First-principles data

Q: What does r²SCAN give for orthorhombic ScAlB4 (Cmmm, orthorhombic)?
A: The ⟨V_Bader⟩(Sc) is 9.7 Å3, the ⟨V_Bader⟩(Al) is 4.2 Å3 and the ⟨V_Bader⟩(B) is 10.5 Å3.

Q: What does r²SCAN give for monoclinic Na2Al2As3 (P2_1/c, monoclinic)?
A: The ⟨V_Bader⟩(Na) is 10.5 Å3, the ⟨V_Bader⟩(Al) is 7.7 Å3 and the ⟨V_Bader⟩(As) is 40.9 Å3.

Task: estimate the r²SCAN result for trigonal Cs2LiGaF6 (P-3m1, trigonal).
Answer: ⟨V_Bader⟩(Cs) 34.2 Å3, ⟨V_Bader⟩(Li) 2.9 Å3, ⟨V_Bader⟩(Ga) 6.4 Å3 and ⟨V_Bader⟩(F) 15.3 Å3

Task: estimate the r2SCAN+rVV10 result for monoclinic C12H10CdCl2N6S2 (P2/c, monoclinic).
Answer: ⟨V_Bader⟩(Cd) 15.5 Å3, ⟨V_Bader⟩(C) 10.2 Å3, ⟨V_Bader⟩(N) 15.7 Å3, ⟨V_Bader⟩(H) 4.8 Å3, ⟨V_Bader⟩(S) 31.8 Å3 and ⟨V_Bader⟩(Cl) 32.2 Å3